Calculated properties

Task: estimate the r²SCAN result for a neutral Ni-on-Hf antisite in Hf3Rh3Ni2B [P-62m] (27-atom cell).
Answer: mean outward NN displacement Δr around the defect -0.072 angstrom and maximum displacement of a host atom from its unrelaxed position 0.209 angstrom

Task: estimate the MACE-MPA-0 (machine-learned potential) result for a neutral Ag vacancy in Mg3Pd2Ag3 [P-62m] (24-atom cell, from the pure elements).
Answer: defect formation energy 0.83 eV

Task: estimate the LDA result for the Os_Fe defect in cubic Fe4NbTi [F-43m] (1 out of 16) (remark: doubtful: it includes the strain energy of another functional's geometry).
Answer: substitution energy E_sub 0.08 eV

Q: What does SevenNet-0 (machine-learned potential) give for the O_F defect (2-fold site) in tetragonal Ag5CaF8 [I-4] (1 out of 16)?
A: The substitution energy E_sub is 1.90 eV.

Task: estimate the MS-PBEl result for Ti2Mo2S5Te3 [P3m1].
Answer: electronic density of states near the Fermi level (within about 0.4 eV) 0.412 states/eV per atom

Task: estimate the r²SCAN result for the neutral Va_Hg defect in cubic HgBaNaSb [F-43m] (32-atom cell, μ_i = μ_i(pure element)).
Answer: defect formation energy 0.27 eV

Task: estimate the r²SCAN result for the neutral Va_In defect (site 2 of 3) in monoclinic Al4In3P6As [Cm] (42-atom supercell).
Answer: mean outward NN displacement Δr around the defect -0.122 angstrom and maximum displacement of a host atom from its unrelaxed position 0.276 angstrom

Task: estimate the r²SCAN result for trigonal Bi2BaO6 [P-31m] (remark: doubtful).
Answer: orientationally averaged effective hole mass (harmonic average) 3.401 m0

Task: estimate the r²SCAN+D3(BJ) result for the neutral Va_Zn defect (site 1 of 7) in monoclinic Zn7MgS5Se3 [Cm] (32-atom supercell) (remark: doubtful: the moment doesn't fit the electron count, so bands are partly filled on this k-mesh).
Answer: total spin magnetic moment of the cell 1.039 μ_B and largest single-site spin moment (m_max) 0.210 μ_B

Task: estimate the HSE06 result for the Fe_Co defect (3-fold site) in triclinic Co2Rb5O4 [P-1] (1 out of 8).
Answer: computed HOMO-LUMO gap 2.287 eV, total spin magnetic moment of the cell 21 μ_B and largest single-site spin moment (m_max) 3.283 μ_B

Q: What does r²SCAN give for the Sb_Sn defect in triclinic Sn2CuLa8 [P-1] (1 out of 6) (remark: doubtful: the result may have an error that comes from the set-up or the analysis)?
A: The ⟨d_NN⟩ (dopant site, 11-fold coordination) is 3.536 angstrom.

Q: What does HSE12 give for the monoclinic Ta3Zr2Ge4(010) surface [P21/c] (13.9-Å-thick slab)?
A: The computed E_gap is 0.00 eV.

Task: estimate the HSEsol result for the (110) surface of NaAuC2 [P4/mmm] (10.5 Å film).
Answer: computed minimum direct energy gap 2.438 eV

Task: estimate the r²SCAN+SOC result for the Cl_Te defect in trigonal IrLa6Te2 [P31m] (1 out of 6).
Answer: electronic density of states near the Fermi level (within about 0.4 eV) 0.963 states/eV per atom

Task: estimate the PBEsol result for the Te_Se defect in cubic Y4AsSe3 [Pm-3m] (1 out of 12).
Answer: electronic density of states near the Fermi level (within about 0.4 eV) 0.431 states/eV per atom

Q: What does optB88-vdW give for the Sb_Te defect (site 1 of 2) in trigonal ordered HfSe1.5Te0.5 [P3m1] (1 out of 8) (remark: doubtful: it includes the strain energy of another functional's geometry)?
A: The substitution energy E_sub is 1.34 eV.

Task: estimate the r²SCAN result for a neutral vanadium antisite on the Zn site in tetragonal ZnCo2V2 [P4/mbm] (30-atom supercell).
Answer: electronic density of states near the Fermi level (within about 0.4 eV) 0.741 states/eV per atom, spin polarization near the Fermi level 8.03 %, total spin magnetic moment of the cell 4.827 μ_B and largest single-site spin moment (m_max) 2.048 μ_B

Q: What does rMS-RPBEl give for the neutral Va_S defect in trigonal Cd3Mg3STe5 [P3m1] (48-atom cell, μ_i = μ_i(pure element)) (remark: doubtful: it includes the strain energy of another functional's geometry)?
A: The defect formation energy is 2.23 eV.

Q: What does LDA give for a neutral Rh interstitial in BaRhAl6 [P4/mmm] (32-atom cell)?
A: The electronic density of states near the Fermi level (within about 0.4 eV) is 0.402 states/eV per atom.

Task: estimate the HSE06 result for the Cl_S defect in beta-mercuric sulfide (1 out of 16) (remark: doubtful: it includes the strain energy of another functional's geometry).
Answer: substitution energy E_sub -0.16 eV

Task: estimate the vdW-DF3-opt2 result for a (10-10) film of Sc3Pt2 (about 12 Å thick, with Ag for the outermost Pt).
Answer: electronic density of states near the Fermi level (within about 0.2 eV) 0.948 states/eV per atom

Task: estimate the PET-OMAD-S (machine-learned potential) result for the Au_Pd defect in tetragonal Pd2PtMg [P4/mmm] (1 out of 16).
Answer: substitution energy E_sub -0.03 eV

Task: estimate the PBEsol+DMFT result for the (100) surface of MnCoSn4 [I422] (12.9 Å film).
Answer: highest long-lived on-site d-electron moment in the paramagnetic (PM) phase 3.244 μ_B and maximum equal-time d-shell moment 3.437 μ_B

Q: What does r²SCAN give for Zr2AuZn [Fmmm]?
A: The electronic density of states near the Fermi level (within about 0.4 eV) is 0.914 states/eV per atom.